* rutile VO2 [P42/mnm], P substituting for O, 1 in 16: r2SCAN density of states within about 0.4 eV of the Fermi level 0.290 states/eV per atom, spin polarisation near the Fermi level 94.26 %, net spin moment of the cell 7 μB, largest spin moment on one atom 1.102 μB
* AlB2-type YSi2, substitutional Sb impurity at the Y site (Sb_Y), 1 in 8: r2SCAN density of states within about 0.4 eV of the Fermi level 0.506 states/eV per atom
* Eu3Bi2S4F4 [I4/mmm], 2D sheet, 2 layers: HSE06+D3(BJ) work function 3.3 eV
* Li2Ta3N5 [C2/m], Nb substituting for Ta (site 2 of 3), 8.33% Nb: r2SCAN density of states within about 0.4 eV of the Fermi level 0.141 states/eV per atom
* Zr3PtNiAuZn3 [P3], neutral Au on the Zr site (Au_Zr), 27-atom cell, from the pure elements: PET-OMAD-S (machine-learned potential) defect formation energy 1.7 eV
* NbPt3 [Pmmn], substitutional Pd impurity at the Pt site (Pd_Pt) (site 2 of 2), 1 in 24: PBEsol density of states within about 0.4 eV of the Fermi level 0.596 states/eV per atom
* ordered W0.5Mo0.5S2, substitutional Sc impurity at the Mo site (Sc_Mo) in a sheet, 1 in 6: r2SCAN (remark: doubtful) substitution energy 0.1 eV
* Mo2Rh2Pt5(001) [C2/m], 15.6 Å film: HSE06 calculated band gap 0.0 eV
* TiNi3Si4 [Pm], neutral missing Ti atom (v_Ti), 32-atom cell: AM05 density of states within about 0.4 eV of the Fermi level 0.543 states/eV per atom
* Sn3Ge9Si2 [P1], neutral Ge vacancy (site 4 of 9), 28-atom cell: r2SCAN calculated gap between filled and empty levels 0.000 eV
* delta-Pd2Al3 [P-3m1], substitutional Ir impurity at the Al site (Ir_Al) (6-fold site), 1 in 18: PBEsol substitution energy 2.6 eV
* ordered CrSeCl0.5I0.5 [Pmm2], 2D sheet, 1 layer: rVV10 cleavage energy 0.3 J/m²
* Ti4TaRu3Cu2 [Cm], neutral Cu vacancy (14-fold site), 30-atom cell: HSE06 density of states within about 0.4 eV of the Fermi level 0.457 states/eV per atom
* VP(100) [I4_1md], 14.1 Å film: r2SCAN+rVV10 surface energy 3.2 J/m²
* Cr3Pt5 [Cmmm]: HSE06 density of states within about 0.4 eV of the Fermi level 0.518 states/eV per atom, spin polarisation near the Fermi level 51.44 %, largest spin moment on one atom 3.497 μB
* VCrMnGe [F-43m], neutral Cr on the vanadium site (Cr_V), 32-atom cell, from the pure elements: PET-OMat-S (machine-learned potential) defect formation energy 0.8 eV
* Y3CoAl3Sn2 [P-62m]: r2SCAN+rVV10 energy of formation -0.7 eV per atom
* Zn7S3Te2Se2 [Imm2]: PBEsol mean electron mass 0.11 electron masses
* monoclinic CsSnCl3 [P21/c], (001) surface, 7.7 Å film: PET-MAD-S 1.6+D3(BJ) (machine-learned potential) surface energy 0.1 J/m²
* ordered PbZr0.5Ti0.5O3 [Cm], neutral missing Zr atom (v_Zr), 40-atom cell, from the pure elements: MACE-MPA-0 (machine-learned potential) defect formation energy 12.6 eV
* W5Ta3Mo [Imm2]: MACE-MPA-0 (machine-learned potential) bulk modulus 327 GPa
* MnFe2Rh9 [P4/mmm], neutral missing Fe atom (v_Fe), 48-atom cell, from the pure elements: PBEsol (remark: not the ground state) defect formation energy 2.2 eV
* TiNb4 [I4/m]: HSE03 calculated band gap 0.0 eV
* Au3CuIn2 [P4mm], substitutional Al impurity at the In site (Al_In) (next to 6 Au and 4 Cu), 1 in 8: r2SCAN+SOC (remark: doubtful: it includes the strain energy of another functional's geometry) substitution energy -0.5 eV
* rock-salt AgF [Fm-3m]: optB88-vdW density of states within about 0.4 eV of the Fermi level 0.694 states/eV per atom
* Pb2HgSnTeSe3 [Pm]: r2SCAN density of states within about 0.4 eV of the Fermi level 0.143 states/eV per atom
* HfW3N2 [P4mm]: HSE06 density of states within about 0.4 eV of the Fermi level 0.235 states/eV per atom
* CaPb2SnTe4 [P2/m], neutral missing Te atom (v_Te) (next to 1 Ca, 3 Pb and 2 Sn), 32-atom cell, from the pure elements: HSE06 (remark: doubtful: it includes the strain energy of another functional's geometry) defect formation energy 2.4 eV
* ordered Hf0.25Ti0.75NiSi [P-43m], neutral Ni on the Si site (Ni_Si) (site 2 of 2), 24-atom cell, from the pure elements: r2SCAN defect formation energy 3.4 eV
* LiAlTe2 [I-42d]: r2SCAN+D3(BJ) (remark: doubtful: it includes the strain energy of another functional's geometry) energy of formation -0.8 eV per atom
* Hf5MoN6(10-10) [P-62m], 4.6 Å film: PET-OMat-S (machine-learned potential) surface energy 2.0 J/m²
* Pd2CuSn4 [R-3m]: r2SCAN lattice constant a 4.304 Å, lattice constant c 27.22 Å, density 8.573 g/cm³, mean distance to the nearest neighbour 2.674 Å, shortest distance between two atoms 2.594 Å